Crystal	System	Theory	Remark	Result
low-density amorphous InGaZnO4 (5.24 g/cm³)	O atom (bonded to 2 Ga and 1 Zn; 3.83 Å from the defect) at interstitial H (charge +1; as a hydroxyl; nearest metals Ga at 2.4 Å, Ga at 2.5 Å, Zn at 2.9 Å, Zn at 3.1 Å and Ga at 3.2 Å)	LAK on r2SCAN geometries	such values missed their lab check; a learned potential made the glass; the sign means little, as η is near 1	¹⁷O quadrupolar coupling constant C_Q 4.19 MHz
a-InGaZnO (In:Ga:Zn = 1:2:1)	O atom (bonded to 3 In and 1 Ga at 1.89 to 2.37 Å), pristine structure from quench run 1	HSE06 on r2SCAN geometries	such values missed their lab check; a learned potential made the glass	¹⁷O quadrupolar coupling constant C_Q 4.82 MHz
amorphous In-Ga-O with In:Ga = 3:1	O atom (bonded to 3 In and 1 Ga at 1.99 to 2.21 Å), pristine structure from quench run 1	LAK on r2SCAN geometries	such values missed their lab check; a learned potential made the glass	¹⁷O quadrupolar coupling constant C_Q -1.91 MHz
amorphous In-Ga oxide (In:Ga = 2:1)	O atom (bonded to 1 In and 2 Ga; 3.53 Å from the defect) at interstitial H (charge -1; as a hydroxyl; nearest metals Ga at 2.4 Å, In at 2.5 Å, Ga at 2.6 Å, In at 2.6 Å and In at 2.7 Å)	HSE06 on r2SCAN geometries	such values missed their lab check; a learned potential made the glass; metals trap two of the electrons, and in HSE06 such forms are almost never as stable as charge +1	¹⁷O quadrupolar coupling constant C_Q -3.67 MHz
a-InGaZnO (In:Ga:Zn = 4:1:1)	O atom (bonded to 4 In; 3.78 Å from the defect) at interstitial H (charge +1; as a hydroxyl; nearest metals In at 2.7 Å, In at 2.7 Å, In at 2.8 Å, In at 3.0 Å and In at 3.1 Å)	HSE06 on r2SCAN geometries	such values missed their lab check; a learned potential made the glass; the structure isn't a minimum in HSE06; includes a lasting rearrangement of the glass	¹⁷O quadrupolar coupling constant C_Q -1.34 MHz
amorphous In-Zn-O with In:Zn = 2:1	O atom (bonded to 3 In and 1 Zn; 3.02 Å from the defect) at an O vacancy (charge +2; the missing O was bonded to 3 In and 1 Zn; nearest metals Zn at 1.9 Å, In at 2.1 Å, In at 2.4 Å, In at 2.9 Å and In at 3.3 Å)	r²SCAN	such values missed their lab check; a learned potential made the glass; includes a lasting rearrangement of the glass; the sign means little, as η is near 1	¹⁷O quadrupolar coupling constant C_Q 2.97 MHz; EFG asymmetry parameter η 0.91
amorphous In-Ga-O with In:Ga = 1:1	O atom (bonded to 3 In and 1 Ga; 3.33 Å from the defect) at an O vacancy holding one H (charge -1; as H on metal; the missing O was bonded to 3 In and 1 Ga; nearest metals Ga at 1.7 Å, In at 1.8 Å, In at 2.5 Å, Ga at 3.6 Å and Ga at 3.7 Å)	LAK on r2SCAN geometries	such values missed their lab check; a learned potential made the glass; metals trap two of the electrons, and in HSE06 such forms are almost never as stable as charge +1	¹⁷O quadrupolar coupling constant C_Q -1.30 MHz
amorphous In-Zn-O with In:Zn = 1:3	O atom (bonded to 1 In and 3 Zn at 1.95 to 2.15 Å), pristine structure from quench run 4	LAK on r2SCAN geometries	such values missed their lab check; a learned potential made the glass; the sign means little, as η is near 1	¹⁷O quadrupolar coupling constant C_Q 1.81 MHz